Crystal, Case, Theory, Remark, "E_a,des of the gaseous product at 250 °C (Arrhenius) [eV]", "lg(k_des/s⁻¹) for gaseous product desorption, T = 250 °C"
amorphous SiO2 with 4.1 OH per nm², "reaction O-H* + Ni(dmap)2 → O-Ni(dmap)* + Hdmap (Ni(dmap)2 = bis(1-dimethylamino-2-propoxo)nickel), 1.45 nm² cell, gas at 10 Pa", transition-state theory on ωB97M-V//r2SCAN+rVV10, not checked against measurements; one patch of a glass that a learned potential made; the slab has a lower form; with estimated vibrations, 1.52, 5.2